First-principles data

scalar-relativistic MP2 run on an isolated pair of neutral Zr and Tl atoms, lowest electronic state found, spin-unrestricted (remark: unlike r2SCAN's) finished: number of spin-up minus spin-down electrons with the atoms 2 Å apart = 5
PBEsol run on 8-formula-unit anatase TiO2 cell containing 4 La_Ti and 2 oxygen vacancies (V_O), lowest arrangement found, stress-free (remark: the same calculation in r2SCAN+rVV10 missed its lab check; the rutile cell is probably only metastable; the rutile cell is partly reconstructed; the anatase cell is probably only metastable; the anatase cell is partly reconstructed; these methods wrongly put other TiO2 phases below rutile) finished: E − E_rutile = -245.4 meV per formula unit
r2SCAN on r2SCAN+rVV10 geometries run on free-standing (100) slab of tetragonal (P42/nmc) Hf0.5Zr0.5O2 with 8 cation layers, indexed on a 3.6 × 3.6 × 5.2 Å cell, Hf and Zr in alternate planes, with 3 H2O taken up on each face per 37 Å² cell (remark: the same calculation in r2SCAN+rVV10 missed its lab check; it may have no barrier to the lower form; rough, as the bare film leaves this phase; only metastable) finished: integral adsorption energy per H2O, starting from the uncovered film (negative for exothermic uptake) = -1.208 eV
ωB97M-V//ωB97X-D3(BJ) run on gas-phase dissociation RhCp(CO)(PF3) → RhCp(PF3) + CO (remark: not checked against measurements; far from the other functionals; a ground state's spin is unsure) finished: bond dissociation energy at 0 K = 2.21 eV
PBE0-D3(BJ)//ωB97X-D3(BJ) run on gas-phase ion-pair formation e⁻ + VO(OMe) → V(OMe)⁺ + O⁻ + e⁻ (remark: not checked against measurements) finished: thermodynamic threshold (T = 0 K) = 11.31 eV
r²SCAN run on amorphous Ga-Zn oxide (Ga:Zn = 1:2), O atom (bonded to 1 Ga and 2 Zn at 1.79 to 1.93 Å), defect-free, quenched sample 2 (remark: such values missed their lab check; a learned potential made the glass) finished: C_Q (e²qQ/h) of ¹⁷O = 4.66 MHz, η (EFG) = 0.45
r2SCAN+rVV10 run on Mo_5/GaN(10-10) (clean surface), lowest heaped or upright form finished: r_min(Mo-Mo) within the cluster = 2.11 Å, shortest distance to a surface N atom = 2.14 Å, net atomic charge summed over the cluster, Bader method = 1.54 e, sum of the Hirshfeld spin moments of the cluster atoms = 0.8 Bohr magnetons, adhesion energy from a single-point free-cluster reference at the supported geometry (positive if bound) = 9.23 eV
a collision-limit estimate on CCSD(T)//PBE0-D3(BJ) run on gas-phase reaction SnMe(NH2)3 → Sn(NH2)3 + Me (remark: not checked against measurements) finished: log₁₀ of the upper-bound high-pressure-limit rate coefficient in s⁻¹ at 200 °C = -12.7, log₁₀ of the upper-bound high-pressure-limit rate coefficient in s⁻¹ at 300 °C = -7.3, log₁₀ of the upper-bound high-pressure-limit rate coefficient in s⁻¹ at 400 °C = -3.6